Formula & Case & Theory & Remark & Result \\
\hline
gas-phase reaction Ru(dmbd)(CO)2 + Si(NH2)(OSiH3)3 → RuH(NHSi(OSiH3)3)(dmbd)(CO)2 & second reactant: a molecular model of an amino group on oxide; surface modeled: silicon oxynitride; dmbd: 2,3-dimethylbutadiene & PBE0-D3(BJ)//ωB97X-D3(BJ) & not checked against measurements & molar reaction enthalpy Δ_rH at T = 298 K 26.2 kJ mol⁻¹ \\
reaction of SiH3N(CH3)2 with N2H4 to form SiH3NHNH2 and HN(CH3)2 in the gas phase & - & PBE0-D3(BJ)//ωB97X-D3(BJ) & - & molar reaction enthalpy Δ_rH at T = 298 K 1.9 kJ mol⁻¹ \\
gas-phase oxidative addition Mo(CH2CHCH2)Cp(CO) + NH3 → MoH(CH2CHCH2)(NH2)Cp(CO) & - & r2SCAN-D4//ωB97X-D3(BJ) & the same calculation in ωB97M-V missed its lab check on transition metals' reaction enthalpies & molar reaction enthalpy Δ_rH at T = 298 K -25.3 kJ mol⁻¹ \\
gas-phase reaction Cu(P(CH3)3)Cp → CuCp + P(CH3)3 & - & r2SCAN+rVV10//PBE0-D3(BJ) & not checked against measurements & enthalpy change for the reaction at 298 K 257.9 kJ mol⁻¹ \\
gas-phase reaction CH3CHNC(CH3)NC(CH2)CH3 → CH3CHNC(CH3)NH + CH2CCH2 & - & PBE0-D3(BJ) & not checked against measurements & enthalpy change for the reaction at 298 K 149.2 kJ mol⁻¹; reaction entropy change, ΔS_r, at 298 K and 1 bar 166 J/(mol K) \\
gas-phase reaction CH3NCHC(CH2)OH → CH3NCHCCH + H2O & - & r2SCAN-D4//PBE0-D3(BJ) & not checked against measurements & enthalpy change for the reaction at 298 K 174.2 kJ mol⁻¹ \\
gas-phase reaction CH2CHCHCCCH2 → CH2CCCHCCH + H2 & - & PBE0-D3(BJ) & not checked against measurements & enthalpy change for the reaction at 298 K 208.9 kJ mol⁻¹; reaction entropy change, ΔS_r, at 298 K and 1 bar 126 J/(mol K) \\
the gas-phase silylation GeCl4 + Si2H6 → GeCl3SiH3 + SiH3Cl & - & PW6B95-D3(BJ)//ωB97X-D3(BJ) & not checked against measurements & molar reaction enthalpy Δ_rH at T = 298 K -54.5 kJ mol⁻¹ \\
the gas-phase reaction CH2NH → HCN + H2 & - & PBE0-D3(BJ) & not checked against measurements & enthalpy change for the reaction at 298 K 72.6 kJ mol⁻¹; reaction entropy change, ΔS_r, at 298 K and 1 bar 105 J/(mol K) \\
the gas-phase reaction Rh(EtCp)(chd) → Rh(EtCp) + chd & chd: 1,3-cyclohexadiene & r2SCAN-D4//PBE0-D3(BJ) & not checked against measurements & enthalpy change for the reaction at 298 K 352.4 kJ mol⁻¹ \\
gas-phase reaction Hf(CH3O)(MeCp)2(CH3) + SiH3NHSiH3 → Hf(N(SiH3)2)(MeCp)2(CH3) + CH3OH & second reactant: a molecular model of an imide bridge; surface modeled: silicon nitride & PBE0-D3(BJ)//ωB97X-D3(BJ) & not checked against measurements & molar reaction enthalpy Δ_rH at T = 298 K 36.9 kJ mol⁻¹ \\
gas-phase reaction Mo(NtBu)2(OiPr)2 → Mo(NtBu)2H(OiPr) + Me2CO & - & r2SCAN-D4//PBE0-D3(BJ) & not checked against measurements & ΔH(298 K) of reaction 147.2 kJ mol⁻¹ \\
the gas-phase reaction GaH2(OtBu) → GaH2(OH) + Me2C=CH2 & - & r2SCAN-D4//PBE0-D3(BJ) & not checked against measurements & ΔH(298 K) of reaction 59.7 kJ mol⁻¹ \\
gas-phase reaction SiH3OC(CF3)(CHC(CF3)(O)) → Hhfac + SiH2 & Hhfac: hexafluoroacetylacetone (enol) & rev-vdW-DF2//PBE0-D3(BJ) & not checked against measurements & enthalpy change for the reaction at 298 K 261.9 kJ mol⁻¹ \\
the gas-phase reaction MoOF4 + SiH(NH2)3 → MoH(OSi(NH2)3)F4 & second reactant: a molecular model of a hydride on nitride; surface modeled: silicon nitride & r2SCAN-D4//ωB97X-D3(BJ) (ωB97X-V for some structures) & not checked against measurements; the new group bends back onto the metal, which a surface may not allow & molar reaction enthalpy Δ_rH at T = 298 K -43.4 kJ mol⁻¹ \\
gas-phase reaction RuOF4 → RuOF3 + F & - & r2SCAN+rVV10//PBE0-D3(BJ) & not checked against measurements & enthalpy change for the reaction at 298 K 331.8 kJ mol⁻¹ \\
gas-phase reaction HfCp2(OtBu)2 → HfCp2(OH)(OtBu) + Me2C=CH2 & - & ωB97M-V//PBE0-D3(BJ) & not checked against measurements & ΔH(298 K) of reaction 71.2 kJ mol⁻¹; ΔG_r at 298 K and 1 bar 15 kJ mol⁻¹; ΔG_r at 500 K and 1 bar -26 kJ mol⁻¹; ΔG_r at 700 K and 1 bar -67 kJ mol⁻¹ \\
gas-phase reaction PbH2 → Pb + H2 & - & r2SCAN-D4//PBE0-D3(BJ) & not checked against measurements; spin-orbit coupling is treated only roughly & ΔH(298 K) of reaction -44.3 kJ mol⁻¹ \\
gas-phase reaction TiH(OEt)3 → Ti(OEt)2 + EtOH & - & PBE0-D3(BJ) & not checked against measurements & ΔH(298 K) of reaction 260.9 kJ mol⁻¹; ΔS(298 K, 1 bar) for the reaction 180 J/(mol K) \\
vapor-phase ligand metathesis of SiH3N(CH3)2 with AlCl3 giving SiH2ClN(CH3)2 and AlHCl2 & - & PW6B95-D3(BJ)//ωB97X-D3(BJ) & not checked against measurements & molar reaction enthalpy Δ_rH at T = 298 K 31.1 kJ mol⁻¹ \\
gas-phase conversion of Si(OCH3)4 to CH3OSi(OCH3)(SiH3)OCH3 via silylation by Si2H6 with release of SiH3OCH3 & - & CCSD(T)//ωB97X-D3(BJ) & not checked against measurements & molar reaction enthalpy Δ_rH at T = 298 K 47.4 kJ mol⁻¹ \\
gas-phase reaction Ti(NEt2)4 + SiH4 → TiH(NEt2)3 + SiH3(NEt2) & - & PBE0-D3(BJ) & not checked against measurements & ΔH(298 K) of reaction 48.7 kJ mol⁻¹; ΔS(298 K, 1 bar) for the reaction 51 J/(mol K) \\
vapor-phase ligand metathesis of SiHCl3 with SiH2I2 giving SiHCl2I and SiH2ClI & - & PBE0-D3(BJ)//ωB97X-D3(BJ) & not checked against measurements & molar reaction enthalpy Δ_rH at T = 298 K 6.1 kJ mol⁻¹ \\
gas-phase abstraction from SiH(CH3)3 by atomic oxygen to form SiH(CH2)(CH3)2 and OH & - & PW6B95-D3(BJ)//ωB97X-D3(BJ) & - & molar reaction enthalpy Δ_rH at T = 298 K -4.5 kJ mol⁻¹ \\